Calculated properties

vacuum-separated Hf₀.₅Zr₀.₅O₂ (100) slab containing 6 cation layers and constructed from the monoclinic structure (space group P21/c), Hf and Zr in alternate planes, with 1 × (O replaced by 2 Cl) on each face per 27 Å² cell | HSE06 on r2SCAN+rVV10 geometries (remark: this method missed its lab check; the k-mesh can miss a band edge) | ionisation energy (from the bulk band edge, mean of both faces): 9.78 eV
a free-standing (101) film of 8 cation layers cut from polar orthorhombic (Pca21) HfO2, polar axis c, with 1 × (OH⁻ added on the positive face and H⁺ added on the negative face) per 36 Å² cell | one-shot HSE06 on r2SCAN+rVV10 orbitals and geometries (remark: this method missed its lab check; sensitive to the arrangement of H; the k-mesh can miss a band edge) | ionisation energy (from the bulk band edge, polarization's positive face): 7.12 eV | ionisation energy (from the bulk band edge, polarization's negative face): 6.92 eV
slab model of the antipolar orthorhombic Pbca ZrO₂ (210) surface (free-standing, 8 cation layers), indexed on a 10.1 × 5.3 × 5.1 Å cell, bare | r2SCAN+rVV10 (remark: the same calculation in HSE06 missed its lab check; the k-mesh can miss a band edge) | ionisation energy (from the bulk band edge, mean of both faces): 6.26 eV